DFT results

CaMg2S3 (space group Immm) by N12-SX → calculated Eg 4.15 eV
In2ZrF6 (space group C2/m) by PBEsol (remark: doubtful) → CBM effective mass 2.52 m0
PbSnTe2 (space group R3m) by HSE06 → calculated Eg^dir 1.374 eV
chromatite (calcium chromate), at 2.5 GPa by PBEsol (remark: without LO-TO splitting) → highest Γ-point phonon frequency 956 cm^-1
PbSc2RuO6 (space group R3), -1% biaxial strain in the (0001) plane by PBEsol → density of states within about 0.2 eV of the Fermi energy 0.483 states/eV per atom, spin polarisation in the vicinity of the Fermi level -97.34 %, highest spin moment of any atom 1.151 Bohr magnetons, strain-induced change in total energy 1.929 meV per atom, mean in-plane stress (negative in compression) -2.412 GPa
ordered In0.5Ga0.5 (space group Fd-3m) by HISS+SOC → density of states within about 0.2 eV of the Fermi energy 0.340 states/eV per atom
Y5InN6 (space group P2/m), +0.8% biaxial strain in the (010) plane by PET-OMat-S (machine-learned potential) (remark: without LO-TO splitting) → highest Γ-point phonon frequency 544 cm^-1
In3TaS4 (space group I-43m) by HSE06 → calculated Eg 2.70 eV
YTiNO2 (space group I2_12_12_1) by WC → E_form -3.04 eV atom⁻¹
In3GaAl2Sb6 (space group Cm) by PBEsol → polycrystalline P-wave velocity 3.902 km/s, transverse sound velocity vt of the polycrystalline aggregate 2.161 km/s, Debye temperature from elastic constants 226.6 K
SnSi5 (space group Cmc2_1) by PET-OMAD-S (machine-learned potential) → Debye temperature from elastic constants 401.5 K
ordered ZnS0.5Se0.5 (space group I-42d) by PBEsol → mean atomic volume 20.7 Å^3/atom
Co2PdPt5 (space group I4/mmm), +1.2% uniaxial strain along [001] by AM05 → density of states within about 0.2 eV of the Fermi energy 1.478 states/eV per atom, spin polarisation in the vicinity of the Fermi level -49.36 %, highest spin moment of any atom 1.968 Bohr magnetons
LiLu2TaO6 (space group P2_1/c), on the lattice of LiLa2TaO6 by PBEsol → lowest zone-centre optic mode frequency (negative when imaginary) -61.44 cm^-1, direction-averaged optical dielectric constant 4.412, mean long-wavelength refractive index 2.101
monoclinic RbCN (space group Cc) by PET-OMat-S (machine-learned potential) → bulk modulus K 16 GPa
aluminum selenide (space group Cc), +2% biaxial strain in the (001) plane by PET-MAD-S 1.6 (machine-learned potential) → strain-induced change in total energy 3.802 meV per atom, mean in-plane stress (negative in compression) 1.139 GPa
La2S3 (space group P-3m1) by OFR2 → calculated Eg 2.36 eV; vs lab value: La2S3 (phase not stated): band gap 2.91 eV
Li2AgSn (space group F-43m) by r2SCAN → E_form -0.39 eV atom⁻¹
MgBiO3 (space group R-3), +2% biaxial strain in the (10-10) plane by WC → strain-induced change in total energy 7.422 meV per atom, mean in-plane stress (negative in compression) 4.362 GPa
ordered Mg0.8Zn0.2Se (space group R3m), at 3 GPa by r2SCAN → calculated Eg 2.74 eV
Rb2MnCl4Br2 (space group I4/mmm) by BLYP → E_form -1.68 eV atom⁻¹
Sr2CN2F2 (space group P-3m1), -1% uniaxial strain along [1-100] by optB88-vdW → lowest zone-centre optic mode frequency (negative when imaginary) 66.89 cm^-1
SnGe5 (space group Imm2) by r2SCAN → mean atomic volume 24.7 Å^3/atom
orthorhombic perovskite lanthanum yttrium oxide, +2.4% biaxial strain in the (001) plane, other dimensions held by r2SCAN (remark: without LO-TO splitting) → highest Γ-point phonon frequency 573 cm^-1
ZnCd2C3N6 (space group C2/m) by MS-B86bl (remark: doubtful) → CBM effective mass 0.67 m0
CsNiH (space group Cmcm) by PBEsol → density of states within about 0.2 eV of the Fermi energy 0.358 states/eV per atom, shear modulus (VRH average) 7.45 GPa, VRH-averaged elastic modulus E 20.03 GPa, Poisson's ratio (Voigt–Reuss–Hill average) 0.344, polycrystalline P-wave velocity 2.536 km/s, transverse sound velocity vt of the polycrystalline aggregate 1.238 km/s
MgLa2SiO6 (space group I4/m) by PBEsol (remark: without LO-TO splitting) → highest Γ-point phonon frequency 759 cm^-1
GeGaAsS (space group P3m1) by LDA (VWN) → calculated Eg 0.69 eV
Ti2AgB2 (space group Cmmm) by PBEsol → density of states within about 0.2 eV of the Fermi energy 0.475 states/eV per atom, shear modulus (VRH average) 107.5 GPa, VRH-averaged elastic modulus E 268.8 GPa, Poisson's ratio (Voigt–Reuss–Hill average) 0.250, polycrystalline P-wave velocity 7.074 km/s, transverse sound velocity vt of the polycrystalline aggregate 4.085 km/s
Zr2CuAs4 (space group P-4m2) by PBEsol (remark: without LO-TO splitting) → highest Γ-point phonon frequency 247 cm^-1
Ba5SrS2Se4 (space group C2/m) by PBEsol → polycrystalline P-wave velocity 3.955 km/s, transverse sound velocity vt of the polycrystalline aggregate 2.255 km/s, Debye temperature from elastic constants 232.4 K
Hf3NbRu2 (space group I-4m2) by MACE-MPA-0 (machine-learned potential) → mean atomic volume 18.2 Å^3/atom